DFT results

BeZn$_{4}$Se$_{2}$Te$_{3}$ (R3m) | HSE06 hybrid DFT | ΔE$_{f}$ -0.66 eV atom⁻¹
ordered K$_{0.5}$Na$_{0.5}$Sr$_{0.5}$Ca$_{0.5}$I$_{3}$ (R3), -2% uniaxial strain along [11-20] | HSEsol | calculated E$_{g}$ 4.95 eV
LiIrSn$_{2}$O$_{6}$ (R3), on the lattice of LiIrPb2O6 | vdW-DF3-opt1 | N(E) within ~0.2 eV of E$_{F}$ 0.439 states/eV per atom
C$_{10}$H$_{5}$Cl$_{2}$NO$_{2}$ (P$\bar{1}$), at 1 GPa | mBJ (remark: doubtful) | hole effective mass (harmonic mean over directions) 5.789 m_0